DFT results

Task: estimate the B3LYP-D4/C-PCM result for the third transition state in the aqueous cleavage of the Si-O bond of Si(OSiH3)2(OH)-OSiH3 (a cluster model of SiO2) by water (helped by H2SO4) (3 further explicit waters, etchant at 1 mol/L, its parts already together, associative path; at this point: Si-O breaks and H transfer).
Answer: internuclear distance of the scissile Si–O bond to the leaving group 1.965 Å and absolute value of the imaginary frequency 485 cm^-1

Q: What does B3LYP-D4/C-PCM give for the first transition state in the aqueous cleavage of the Si-O bond of Si(OSi(OH)3)(OH)2-OSi(OH)3 (a cluster model of SiO2) by HF with H3O⁺ (3 further explicit waters, etchant at 1 mol/L, its parts already together, associative path; at this point: Si-F forms and H transfer)?
A: The internuclear distance of the scissile Si–O bond to the leaving group is 1.629 Å, the absolute value of the imaginary frequency is 185 cm^-1, the forming Si–F bond distance is 2.103 Å and the angle of the bond being formed to the leaving-group bond is 84 degrees.

Q: What does B3LYP-D4/C-PCM give for the second intermediate in the aqueous cleavage of the Si-O bond of Si(OH)F2-OSiH3 (a cluster model of SiO2) by water (helped by H2SO4) (3 further explicit waters, etchant at 1 mol/L, its parts already together, associative path; at this point: adduct)?
A: The internuclear distance of the scissile Si–O bond to the leaving group is 1.938 Å.

Q: What does ωB97X-D3(BJ) give for the TS for the gas-phase reaction of Si(OCH<sub>3</sub>)<sub>3</sub>(CH<sub>2</sub>CH<sub>2</sub>CH<sub>3</sub>) with Si(NH<sub>2</sub>)<sub>4</sub> to give Si(NH<sub>2</sub>)(OCH<sub>3</sub>)<sub>2</sub>(CH<sub>2</sub>CH<sub>2</sub>CH<sub>3</sub>) and Si(NH<sub>2</sub>)<sub>3</sub>(OCH<sub>3</sub>) (singlet path, step 1 of 2; second reactant: a molecular model of an amino group; surface modeled: silicon nitride)?
A: The distance between the Si and O atoms whose bond is broken in the reaction is 1.74 Å, the Si-O MBO (bond broken on reaction) is 0.84, the distance between the Si and N atoms whose bond is broken in the reaction is 1.86 Å, the Si-N MBO (bond broken on reaction) is 0.85, the d(Si–N) for the bond formed by the reaction is 1.99 Å and the Mayer bond order of the Si–N bond formed in the reaction is 0.71.

Q: What does B3LYP-D4/C-PCM give for the second intermediate in the aqueous cleavage of the Si-O bond of Si(OH)3-OSiH3 (a cluster model of SiO2) by HF2⁻ (2 further explicit waters, etchant at 1 mol/L, associative path; at this point: adduct)?
A: The internuclear distance of the scissile Si–O bond to the leaving group is 1.888 Å, the length of the new Si-F bond is 1.706 Å and the new bond–leaving group bond angle is 176 degrees.

Q: What does B3LYP-D4/C-PCM give for the first intermediate in the aqueous cleavage of the Si-O bond of Si(OH)2-O in the ring Si(OH)2O(SiH2O)2 (a cluster model of strained SiO2) by H3PO4 (3 further explicit waters, etchant at 1 mol/L, associative path; at this point: adduct)?
A: The internuclear distance of the scissile Si–O bond to the leaving group is 1.667 Å.

Task: estimate the B3LYP-D4/C-PCM result for the first intermediate of Si–O bond scission in SiF<sub>3</sub>-OSi(OH)<sub>3</sub> (SiO<sub>2</sub> cluster model) by aqueous HF<sub>2</sub>⁻ (3 further explicit waters, etchant at 1 mol/L, associative path; at this point: adduct).
Answer: internuclear distance of the scissile Si–O bond to the leaving group 1.637 Å

Task: estimate the B3LYP-D4/C-PCM result for the first intermediate in the aqueous cleavage of the Si-O bond of Si(OH)3-OGa(OH)2(H2O) (a cluster model of a silicate of Ga) by HF (3 further explicit waters, etchant at 1 mol/L, associative path; at this point: adduct).
Answer: internuclear distance of the scissile Si–O bond to the leaving group 1.633 Å, length of the new Si-F bond 1.884 Å and new bond–leaving group bond angle 90 degrees

Task: estimate the B3LYP-D4/C-PCM result for the SiO<sub>2</sub> model cluster Si(OH)<sub>3</sub>-OSi(OH)<sub>3</sub> at the second transition state of its silicon–oxygen bond scission by H<sub>2</sub>SO<sub>4</sub> in aqueous medium (3 further explicit waters, etchant at 1 mol/L, its parts already together, associative path; at this point: H transfer).
Answer: internuclear distance of the scissile Si–O bond to the leaving group 1.826 Å and absolute value of the imaginary frequency 555 cm^-1

Q: What does B3LYP-D4/C-PCM give for the first intermediate in the aqueous cleavage of the Si-O bond of Si(OH)3-OAl(OH)3⁻ (a cluster model of a silicate of Al) by OH⁻ (3 further explicit waters, etchant at 1 mol/L, associative path; at this point: adduct) (remark: continuum solvation is poor at so high a charge)?
A: The internuclear distance of the scissile Si–O bond to the leaving group is 1.640 Å.

Q: What does B3LYP-D4/C-PCM give for the second TS of NH<sub>3</sub>-promoted hydrolytic Si–O bond scission in aqueous Si(OH)<sub>3</sub>-OSiH<sub>3</sub> (a molecular model of SiO<sub>2</sub>) (3 further explicit waters, etchant at 1 mol/L, associative path; at this point: Si-O breaks)?
A: The internuclear distance of the scissile Si–O bond to the leaving group is 2.301 Å and the absolute value of the imaginary frequency is 197 cm^-1.

Q: What does B3LYP-D4/C-PCM give for the third transition state in the aqueous cleavage of the Si-O bond of SiF3-OSi(OH)3 (a cluster model of SiO2) by water (helped by H2PO4⁻) (3 further explicit waters, etchant at 1 mol/L, associative path; at this point: H transfer)?
A: The internuclear distance of the scissile Si–O bond to the leaving group is 1.866 Å and the absolute value of the imaginary frequency is 282 cm^-1.

Task: estimate the ωB97X-D3(BJ) result for gaseous SiOClBr⁺ (doublet, cation of: bromochlorooxosilicon).
Answer: R_Si–O 1.617 Å, R_Si–Cl 1.938 Å, R_Si–Br 2.085 Å, angle between the Si–Br and Si–Cl bonds 127 degrees, angle between the Si–Br and Si–O bonds 116 degrees and angle between the Si–Cl and Si–O bonds 116 degrees

Task: estimate the B3LYP-D4/C-PCM result for the second intermediate of Si-O bond breaking in the aqueous etching of SiO<sub>2</sub> by H<sub>3</sub>PO<sub>4</sub> (modeled with the Si(OH)<sub>3</sub>-OSiH<sub>3</sub> cluster) (3 further explicit waters, etchant at 1 mol/L, associative path; at this point: adduct).
Answer: internuclear distance of the scissile Si–O bond to the leaving group 1.909 Å

Q: What does B3LYP-D4/C-PCM give for the third transition state in the aqueous cleavage of the Si-O bond of Si(OH)3-OSiH3 (a cluster model of SiO2) by HF with H3O⁺ (3 further explicit waters, etchant at 1 mol/L, its parts already together, associative path; at this point: Si-O breaks)?
A: The internuclear distance of the scissile Si–O bond to the leaving group is 2.279 Å and the absolute value of the imaginary frequency is 139 cm^-1.

Task: estimate the B3LYP-D4/C-PCM result for the transition state in the aqueous cleavage of the Si-O bond of Si(CH3)3-OSi(OH)3 (a cluster model of a silylated oxide or low-k film) by water (helped by H3PO4) (3 further explicit waters, etchant at 1 mol/L, direct path with no adduct; at this point: Si-O forms, Si-O breaks and 2 H transfers).
Answer: internuclear distance of the scissile Si–O bond to the leaving group 2.348 Å, absolute value of the imaginary frequency 77 cm^-1, forming Si–O bond distance 1.903 Å and angle of the bond being formed to the leaving-group bond 177 degrees